DFT results

N replacing O, plus added H, near the interface of an amorphous Al2O3 layer on amorphous InGaZn4O7, 0.3 Å deep in a-Al2O3, measured from interface 1 by HISS (remark: one site in one model; includes a wider rearrangement of the stack; not checked against measurements) → binding energy Eb referenced to an isolated H atom, positive for a bound state, with the defect charge unchanged at +3 4.51 eV, binding energy Eb referenced to an isolated H atom, positive for a bound state, with the defect charge unchanged at +2 3.79 eV, binding energy Eb referenced to an isolated H atom, positive for a bound state, with the defect charge unchanged at 0 4.56 eV, detachment energy of hydrogen as a free atom when the Fermi level lies at midgap of amorphous InGaZn4O7 4.54 eV
addition channel of the gas-phase WO2Cl2 + HCOOH reaction leading to WO(HCOO)(OH)Cl2 by transition-state theory with Eckart tunneling on r²SCAN-D4//ωB97X-D3(BJ) (remark: not checked against measurements; part of the path wasn't followed, so the barrier may be higher; overstated, as the saddle lies below the reactants; may be far slower at low pressure) → log₁₀ of the rate coefficient in cm³ molecule⁻¹ s⁻¹ at 100 °C in the high-pressure limit -10.3, log₁₀ of the rate coefficient in cm³ molecule⁻¹ s⁻¹ at 200 °C in the high-pressure limit -11.3, log₁₀ of the rate coefficient in cm³ molecule⁻¹ s⁻¹ at 300 °C in the high-pressure limit -12.0, log₁₀ of the rate coefficient in cm³ molecule⁻¹ s⁻¹ at 400 °C in the high-pressure limit -12.4
SiCl3 on Si-terminated NiSi2(111) with 15.6 Ni atoms per nm² preadsorbed, supercell area of 1.15 nm² by rev-vdW-DF2 → minimum adsorbate–surface Cl–Ni distance 2.30 Å, minimum adsorbate–surface Si–Ni distance 2.20 Å, longest Cl-Si bond length in the adsorbate 2.21 Å
CoSi2 in Fm-3m, B trapped at a vacancy of Co by DFT-r2SCAN (remark: not checked against measurements; the lowest interstitial has a host atom off its site, which may take a high barrier to reach; in the undisturbed crystal it would dissolve less, bind to vacancies much more strongly and perhaps move faster) → log₁₀(N_vac/N_host) for a trapped B fraction of 0.5 at T = 100 °C -19.7, log₁₀(N_vac/N_host) for a trapped B fraction of 0.5 at T = 400 °C -10.7, log₁₀(N_vac/N_host) for a trapped B fraction of 0.5 at T = 800 °C -6.6
CH3NC(CH3)NCH* + O* → CH3NC(CH3)NC* + OH* on Co(0001) by r²SCAN+rVV10//rev-vdW-DF2 (remark: not checked against measurements) → ΔrE for separately adsorbed species 0.04 eV
dried a-SiO2 slab with a free OH coverage of 1.4 nm⁻² and strained Si exposed at the surface, surface O atom (bonded to 2 Si, and to Mg of the adsorbate; 0.5 Å below the adsorbate-free surface's top heavy atom) beside intact adsorbed MgCp2, adsorption density 0.69 nm⁻² by PBEsol ΔSCF on r²SCAN+rVV10 geometries (remark: its lab check passed, but had no case like this; one small patch, and a learned potential made the glass; the surface is metastable, as it has a lower form; partly dissociated, with a bond stretched by over 18%; at best metastable, as a reacted form is lower) → BE(O 1s) relative to E_vac of the surface prior to adsorption (single-line experimental calibration) 537.34 eV, O 1s BE shift from the substrate signal -0.84 eV
Si(111) bearing one F per top Si atom, following adsorption of 5.2 F per nm², 1.15 nm² supercell by r²SCAN+rVV10 (remark: a rebuilt layer, which a real surface needn't reach) → N_broken (back bonds, per cell) 7
Pca2_1 HfO2 (010) slab in vacuum (6 cation layers), polar axis [001], 1 added O (peroxo) per side per 26 Å² cell by one-shot HSE06 on r²SCAN+rVV10 orbitals and geometries (remark: not checked against measurements; the bare film is only metastable) → surface peroxide formation energy E_f per extra O atom (bare slab reference, O2 reservoir, negative if favorable) 0.227 eV, ionization potential change ΔI compared with the bare slab (bulk valence band top to vacuum level, both faces averaged) -0.03 eV